At the DFT (r2SCAN) level, substitutional Cu on an Ga site with added H near the amorphous HfO<sub>2</sub>/amorphous InGaZnO<sub>4</sub> interface (depth in a-InGaZnO<sub>4</sub> = 3.1 Å, relative to interface 1) (remark: one site in one model; this method missed its lab check) shows a O-H bond length (charge state 0) of 0.985 Å, a harmonic O-H stretch wavenumber (charge state 0) of 3335 cm-1, an anharmonic O-H stretch wavenumber (charge state 0) of 3037 cm-1, a harmonic O-D stretch wavenumber (charge state 0) of 2428 cm-1 and an anharmonic O-D stretch wavenumber (charge state 0) of 2271 cm-1.
According to DFT (r2SCAN), an O vacancy plus H close to the interface between amorphous Al<sub>2</sub>O<sub>3</sub> and β-phase Ga<sub>2</sub>O<sub>3</sub>(-201) (depth in a-Al<sub>2</sub>O<sub>3</sub> = 3.1 Å, relative to interface 1) (remark: one site in one model; the passivant doesn't stay bonded at the defect; its depth differs with its charge; this method missed its lab check) has a O-H bond length (charge state +3) of 0.983 Å, a harmonic O-H stretch wavenumber (charge state +3) of 3408 cm-1, an anharmonic O-H stretch wavenumber (charge state +3) of 3146 cm-1, a harmonic O-D stretch wavenumber (charge state +3) of 2481 cm-1 and an anharmonic O-D stretch wavenumber (charge state +3) of 2344 cm-1.